DFT results

alpha-aluminium oxide (space group R-3c), As replacing O, charge +1, atom: Al with 4 O at 1.73 to 2.21 Å and 1 As at 2.21 Å, 2.2 Å from the defect | DFT-r2SCAN | ground-state partial charge on aluminum from Bader analysis: 2.42 e | defect-induced change in the Bader charge on aluminum: -0.09 e
H-passivated Si(100)-2×1 surface made up of H–Si–Si–H dimers, band of the antisymmetric C-H stretch of CH2 bonded to C and N (one mode per cell) at the reacting site after the step Si-H* + Hf(NEtMe)4 → Si-Hf(NEtMe)3* + HNEtMe, 1.2 nm² per periodic cell | r²SCAN+rVV10 (remark: the product may have lower forms) | avg. bond length (stretching bonds): 1.105 Å | longitudinal Cartesian force constant between the bonded atoms: 26.6 eV/Å²
methylated amorphous SiO2 (a model of SiOCH), with 2.8 Si-CH3 and 1.4 OH per nm², methoxo(methyl)bis(methylcyclopentadienyl)hafnium adsorbed, 1.45 nm² cell | rev-vdW-DF2//r²SCAN+rVV10 (remark: not checked against measurements; one patch of a glass that a learned potential made; the slab may have a lower form) | molecular adsorption energy (negative if bound): -0.99 eV
gas-phase reaction Cu(NEtMe) → Cu(NHMe) + C2H4 | transition-state theory on PBE0-D3(BJ) (remark: not checked against measurements) | common logarithm of the unimolecular rate coefficient in the high-pressure limit (s⁻¹), 200 °C: -10.3 | common logarithm of the unimolecular rate coefficient in the high-pressure limit (s⁻¹), 300 °C: -6.2 | common logarithm of the unimolecular rate coefficient in the high-pressure limit (s⁻¹), 400 °C: -3.3
substitutional Al_Hf in the TaN(001)-electrode/a-HfO2/TaN(001)-electrode stack, site coordinated to 1 N and 6 O, 2.4 Å from the electrode's surface plane at interface 1, 8.0×10¹³ cm⁻² | DFT-PBEsol (remark: one site in one model; includes another atom's leaving its site; includes a wider rearrangement of the stack; only its sign was checked against measurements) | Δφbn (positive if EWF rises): -0.02 eV
ferroelectric Pca2_1 Hf0.5Zr0.5O2(001) film sandwiched between Mo(110) electrodes under short-circuit conditions, 8 cation planes thick, ordered alloy, bcc Mo strained to fit the film, abrupt single-domain model, polarization counted from cubic fluorite, with 1 O added for each outermost cation at its top interface, polarized away from the top interface | RPBE on r²SCAN+rVV10 geometries (remark: the same calculation in HSE06 missed its lab check) | Schottky barrier for electrons ΦBn (P away from the contact): 1.71 eV | electron barrier Φe at the interface with positive bound polarization charge: 1.22 eV | hole barrier height for polarization directed away from the interface: 2.43 eV | p-type SBH (polarization into the interface): 2.92 eV
reaction W((CH3)3CN)2(N(CH3)2)2* → W((CH3)3CN)2(N(CH3)2)* + N(CH3)2* on W(110) | harmonic transition-state theory on RPBE//rev-vdW-DF2 | log10 k_fwd (s⁻¹) at 200 °C: 13.0 | log10 k_fwd (s⁻¹) at 300 °C: 13.1 | log10 k_fwd (s⁻¹) at 400 °C: 13.1 | log10(k_rev/s⁻¹) at 300 °C, per site at unit coverages: -0.7 | base-10 logarithm of the reactive sticking coefficient at 300 °C: -4.9
bare Mo(110), Zr atom (bonded to 4 N) of intact adsorbed Zr(NMe2)4, coverage 0.89 per nm² | RPBE ΔSCF on r²SCAN+rVV10 geometries (remark: not checked against measurements; less sure for a transition metal in a compound) | core-level Zr 3d5/2 binding-energy shift (relative to Zr bonded to 4 N in gaseous Zr(NMe2)4, after adding the adsorbate-free surface's work function): -0.86 eV
Ge-Ge cleavage by F⁻(aq) in SiGe modeled as the GeH(GeH3)(SiH3)-GeH3 cluster, 1 M etchant, +3 explicit H2O, direct reaction, no adduct formed | ωB97M-V/C-PCM//B3LYP-D4 (remark: this method missed its lab check; ωB97M-V's barriers for Ge and SiGe are far above those from measured etch rates) | largest free energy barrier at 25 °C measured from the reactants or any preceding minimum: 159.7 kJ mol⁻¹ | decadic logarithm of the Eyring–Polanyi rate per bond in s⁻¹ at 25 °C with etchant at 1 mol dm⁻³: -15.2
interstitial H in non-crystalline In-Ga oxide of metal ratio In:Ga = 1:1, mean over samples | r²SCAN + transition-state theory (remark: a learned potential made the glass; the activation energy is too high, to judge by measurements) | activation energy of the defect diffusion coefficient, charge +1, 100–400 °C: 1.36 eV
H_i in a-InGaZnO4, defect charge -1, H bridging Zn and In at 1.62 and 1.90 Å respectively, H to nearest O 2.70 Å | DFT-r2SCAN (remark: a learned potential made the glass; this method's wavenumbers just missed their lab check) | largest harmonic wavenumber of the hydrogen vibrations: 1736 cm⁻¹ | net Bader charge of H: -0.44 e
amorphous In-Ga-O with In:Ga = 3:1, O atom (bonded to 3 In and 1 Ga; 2.83 Å from the defect) at interstitial H (charge -1; as H on metal; nearest metals Ga at 1.5 Å, Ga at 3.0 Å, In at 3.0 Å, Ga at 3.1 Å and Ga at 3.2 Å) | DFT-r2SCAN (remark: such values missed their lab check; a learned potential made the glass; usually not the lowest form at this charge) | electric quadrupole coupling constant C_Q of the O-17 nucleus: -1.39 MHz | asymmetry parameter η of the electric field gradient tensor: 0.88
free-standing 2H-MoTe2 monolayer with In at the Te site | DFT-HSE06 (remark: a lower bound, as the guest's own compounds aren't counted; not checked against measurements) | neutral defect formation energy under Mo-rich conditions, with μ_In referenced to solid In: 1.88 eV | neutral defect formation energy under Te-rich conditions, with μ_In referenced to solid In: 2.38 eV
rutile TiO2 with 1 Er for Ti and 1 Ta for Ti in 8 formula units, lowest arrangement found, stress-free, space group Cm, the ideal rutile cell's axes a ≤ b | PBEsol on r²SCAN+rVV10 geometries (remark: this method missed its lab check) | ε∞ along a: 6.31 | optical dielectric constant along the b axis: 6.31 | high-frequency dielectric constant along c: 7.32
free-standing monolayer 1H-MoS2 with O in place of one S of the upper face, 81-atom supercell of the sheet | HSE06+rVV10 on r²SCAN+rVV10 geometries | highest filled level relative to the vacuum (upper face): -6.46 eV | lowest empty level relative to the vacuum (upper face): -4.34 eV
gaseous TaHCl4 | PBE0-D3(BJ) | permanent electric dipole moment: 0.45 D | HOMO level: -8.66 eV | theoretical frontier orbital energy gap: 5.42 eV | ZPE: 33.9 kJ mol⁻¹ | standard-state entropy at 298 K: 381 J/(mol K) | wavenumber of the strongest IR-active mode in the harmonic approximation: 383 cm⁻¹
Al(CH3CH(CH2)CH3)2I adsorbed on Al-terminated Al3Ti(110) | rev-vdW-DF2 (remark: this method missed its lab check; some starts fell apart, so it may be short-lived) | energy of adsorption (negative = exothermic): -1.48 eV | formation energy relative to Al(s), CH4(g), HI(g) and H2(g): 2.62 eV
capture of a free electron by vapor-phase Mo(CO)(PF3) with dissociation to Mo(CO)⁻ + PF3 | r²SCAN-D4//ωB97X-D3(BJ) (remark: not checked against measurements; a ground state's spin is unsure) | thermochemical threshold at 0 K: 0.88 eV
β-silicon nitride, pair made of an interstitial H atom and an interstitial O atom, N↑ − N↓ equivalent to 0 μB at q = +1 and 1 μB at q = 0 | DFT-r2SCAN (remark: one charge is never the lowest (negative U); such values missed their lab check) | effective phonon frequency ħΩ for charge state +1 in the +1/0 configuration coordinate diagram: 88 meV | reorganisation energy λ for q = 0, starting at the q = +1 equilibrium geometry: 3.86 eV | SHR in charge state 0, from the geometry of charge state +1: 61 | effective phonon frequency ħΩ for charge state 0 in the +1/0 configuration coordinate diagram: 61 meV
TS of the silylation MoCl5(g) + SiH4(g) → Mo(SiH3)Cl4(g) + HCl(g), S = 1/2 pathway | ωB97X-V | length of the breaking Mo–Cl bond: 2.63 Å | Mayer bond order of the breaking Mo–Cl bond: 0.62 | length of the breaking H–Si bond: 1.77 Å | Mayer bond order of the breaking H–Si bond: 0.27 | forming Mo–Si bond length: 2.78 Å | MBO(Mo···Si) for the bond being formed: 0.63
amorphous In-Ga-Zn oxide (In:Ga:Zn = 5:1:6), In atom (neighbours O at 2.09, 2.12, 2.12, 2.15 and 2.24 Å; nearest metal Zn at 2.95 Å; 2.34 Å from the defect) at an O vacancy (charge +2; the missing O was bonded to 2 In and 2 Zn; nearest metals Zn at 1.9 Å, In at 2.2 Å, In at 2.3 Å, Zn at 2.6 Å and Ga at 3.2 Å) | r²SCAN ΔSCF (remark: not checked against measurements; a learned potential made the glass; without the cell's charged background, about 0.2 eV higher per unit of positive charge) | EB(In 3d) − ⟨EB(In 3d, defect-free film)⟩: 0.09 eV
the reaction Ir(CH2CCH2)(CO)3* → Ir(CO)3* + CH2CCH2* on Ir(211) | harmonic transition-state theory on r²SCAN+rVV10//rev-vdW-DF2 (remark: the same calculation in rev-vdW-DF2 missed its lab check on barriers) | log10 k_fwd (s⁻¹) at 200 °C: 8.8 | log10 k_fwd (s⁻¹) at 300 °C: 9.5 | log10 k_fwd (s⁻¹) at 400 °C: 10.0 | log10(k_rev/s⁻¹) at 300 °C, per site at unit coverages: -2.1
gas-phase reaction e + AuCl(N2) → Au(N2) + Cl⁺ + 2e | r²SCAN-D4//ωB97X-D3(BJ) (remark: not checked against measurements; a ligand is only loosely held, with no true bond) | thermochemical threshold at 0 K: 17.52 eV
Rh2Si2Y (space group I4/mmm) | r²SCAN+SOC (remark: not checked against measurements) | square of the intraband plasma energy along the a axis: 13.4 eV² | c-axis Drude plasma energy squared: 28.0 eV²
F-43m phase of SiGe with Sb-for-Ge substitution at 6.25% of the Ge positions (doping level 1.5×10²¹ cm⁻³), neutral dopants arranged periodically in an ordered alloy, fixed undoped r2SCAN cell, without spin-orbit interaction | TASK on r²SCAN geometries (remark: not checked against measurements) | energy of the L valley above the CBM (undoped): 0.541 eV | doping-induced shift of the L valley relative to the conduction band edge: 0.040 eV
α-AlF3 (11-20) surface, ligand transfer F* + Al(CH3)3 → CH3* + AlF(CH3)2, which hands CH3 to a top Al atom (originally bonded to 5 F), 1.39 nm² slab cell | HSE06-D3(BJ)//r²SCAN+rVV10 (remark: r2SCAN+rVV10 missed its lab check on barriers; a higher saddle may lie on the way) | E(TS) − E(adsorbed state): 0.26 eV | transition-state energy relative to the separated reactants: -1.67 eV | activation energy of the reverse reaction, measured from the adsorbed products: 0.41 eV | max_(i<j) (Ej − Ei) along the reaction path, including desorption: 1.77 eV
gas-phase reaction WCl3(OiPr)3 → WCl3(OiPr)2 + OiPr | a collision-limit estimate on r²SCAN-D4//PBE0-D3(BJ) (remark: not checked against measurements) | log₁₀ of the upper-bound high-pressure-limit rate coefficient in s⁻¹ at 200 °C: -13.5 | log₁₀ of the upper-bound high-pressure-limit rate coefficient in s⁻¹ at 300 °C: -7.5 | log₁₀ of the upper-bound high-pressure-limit rate coefficient in s⁻¹ at 400 °C: -3.3
a-In–Ga–Zn–O with cation ratio In:Ga:Zn = 2:1:2, In atom (bonded to 5 O at 2.10 to 2.28 Å), undefected host, quenched structure no. 2 | DFT-r2SCAN (remark: such values missed their lab check, which had only other elements; a learned potential made the glass) | C_Q (e²qQ/h) of ¹¹⁵In: -175 MHz | asymmetry parameter η of the electric field gradient tensor: 0.74
the first transition state in the aqueous cleavage of the Si-N bond of Si(CH3)(OH)2-NHSiH3 (a cluster model of SiCN) by water (helped by H3PO4), 3 further explicit waters, etchant at 1 mol/L, associative path; at this point: Si-O forms | B3LYP-D4/C-PCM | d(Si–N) for the bond to the leaving group: 1.917 Å | absolute value of the imaginary frequency: 90 cm⁻¹ | forming Si–O bond distance: 2.286 Å | attack angle relative to the bond to the leaving group: 175 deg
AgLi2Sn (space group Fm-3m), cell and coordinates from the r²SCAN meta-GGA | LAK (remark: the lattice has imaginary phonons at 295 K in one or more functionals) | ρλ at constant λ: 10.9 ×10⁻¹⁶ Ω m²
FE PbTiO3 (tetragonal, P4mm, (001) orientation) between the Ir-terminated faces of two IrAl(001) electrodes shorted together, 16 cation planes thick, ending in TiO2 below and PbO above, CsCl-type IrAl strained to fit the film, abrupt single-domain model, polarized away from the top interface | HSE06 band edges on the r²SCAN+rVV10 line-up (remark: this method missed its lab check; the electrode is strained by up to 8.3%; carriers spilled into the film in r2SCAN+rVV10, so barriers and fields reflect a pinned band edge, not the interface) | Schottky barrier for electrons ΦBn (P away from the contact): 1.11 eV | electron barrier Φe at the interface with positive bound polarization charge: 0.23 eV | hole barrier height for polarization directed away from the interface: 1.79 eV | p-type SBH (polarization into the interface): 2.67 eV
tetragonal PbTiO3 (space group P4mm), Co on Pb's site | DFT-HSE06 (remark: a further charge may be stable; this method missed its lab check) | highest stable defect charge state: 1 e | minimum stable charge q_min: -1 e